{"compound": "amorphous mixed oxide of indium, gallium and zinc in the atomic proportions 2:1:2", "system": "Zn atom (bonded to 3 O; to 4 O without the defect; 2.58 Å from the defect) at an O vacancy (charge 0; the missing O was bonded to 2 In and 2 Zn; nearest metals In at 2.0 Å, In at 2.2 Å, Zn at 2.6 Å, Zn at 3.1 Å and In at 3.7 Å)", "method": "HSE06 on r²SCAN geometries", "remark": "such values missed their lab check; a learned potential made the glass; it may ionize in a larger cell; the sign means little, as η is near 1", "C_Q (e²qQ/h) of ⁶⁷Zn [MHz]": -46.5}
{"compound": "H elimination step Mo(N(CH3)2)4(ad) → Mo(CH3NCH2)(N(CH3)2)3(ad) + H(ad) on B-modified Mo(110) (24.0 B adatoms/nm²)", "system": "1.75 nm² surface supercell", "method": "RPBE//rev-vdW-DF2", "remark": "this method puts whole depositions too far uphill; the search may have missed a lower arrangement of the layer", "reaction energy for separately adsorbed reactants and products [eV]": -1.11}
{"compound": "aqueous cleavage of the Ti-N bond of Ti(OOH)(OH)2-NHTi(OH)3 (a cluster model of titanium nitride in peroxide) by HF", "system": "1 M etchant, 3 more waters treated explicitly, bond from the metal to the incoming group forms first", "method": "PBE0-D3(BJ)/SMD//B3LYP-D4", "remark": "this method missed its lab check; the change with temperature is unreliable; the metal has fewer neighbors than in many solids, so may react far more easily than its film; the metal may hold too few waters; ωB97M-V's barriers on metals are below measured ones; forms with a further bridge, which can be much lower, were left out", "base-10 logarithm of the per-bond Eyring rate in s⁻¹ at 80 °C and an etchant concentration of 1 mol L⁻¹": 8.0}
{"compound": "Cl2/C54-TiSi2(001) adsorption system with a bare substrate", "system": "coverage 0.64 per nm², reacted: split into 2 × Cl (on Ti), 1 Cl-Cl bond opened", "method": "RPBE", "remark": "not checked against measurements; the thin slab distorts; the surface is metastable, as it has a lower form", "reactive adsorption energy from the gas (negative if exothermic) [eV]": -5.09}